In the lab, ZrSi2 (Cmcm) shows a formation enthalpy of -162 kJ/mol. At the DFT (PBE) level, zirconium disilicide (space group #70) shows an enthalpy of formation of -0.6 eV atom⁻¹.
According to revTPSS, Pd3Pt2NiSiGe2 (space group #6) has a density of states within about 0.4 eV of the Fermi energy of 0.255 states/eV per atom.
According to DFT (PBE), a Sb dopant on a Pb site in PbCdTe2 (space group #166) (1 out of 7) (remark: doubtful) has a substitution energy E_sub of 0.7 eV.
At the optB88-vdW level, a W dopant on a Mo site in β-molybdenum digermanide ((001)-oriented, in-plane biaxial strain of +1%, 1 of 9 sites doped) (remark: doubtful: it includes the strain energy of another functional's geometry) shows a substitution energy E_sub of 0.6 eV.
According to PBEsol+D3(BJ), the (010) Na6ZnGe2 surface (space group #12) (10.4 Å thick film) (remark: doubtful: it includes the strain energy of another functional's geometry) has a surface energy σ of 0.6 J m-2.
At the r2SCAN meta-GGA level, a neutral Co-on-Hf antisite in HfTiCo2Sb2 (space group R3m) (24-atom cell) shows a theoretical maximum gap around the Fermi energy of 0.421 eV and a theoretical occupied-unoccupied gap of 0.421 eV.
According to DFT (PBE), a (11-20)-oriented film of tungsten monocarbide (≈9 Å thick, C → As substitution at the outermost C sites) has an electron work function of 4.9 eV.
At the r2SCAN meta-GGA level, a B dopant on a C site in Si3C (space group #166) (1 out of 8) (remark: doubtful) shows a substitution energy E_sub of -0.9 eV.
According to DFT (PBE), the (0001) surface of Ni3S2 (space group R32) (4.8 Å film) has an electron work function of 5.3 eV.
According to HSE06 hybrid DFT, an As dopant on a S site (site 4 of 5) in Hf2ZrS5Se (space group #156) (1 out of 20) (remark: doubtful) has a total spin magnetic moment of the cell of 0.000 μ_B and a largest local magnetic moment (spin contribution) of 0.000 μ_B.
According to DFT (PBE), the (010) double perovskite strontium zinc tungstate surface (space group #14) (11.4 Å thick film) has a mean distance to the closest neighbouring atom of 2.015 angstrom, an extent of the slab's atomic coordinates along the surface normal of 10.51 angstrom and a minimum interatomic distance of 1.813 angstrom.
According to revPBE, the (10-10) NbCrGe surface (space group #189) (11.6 Å thick film) (remark: doubtful) has an electron work function of 3.9 eV.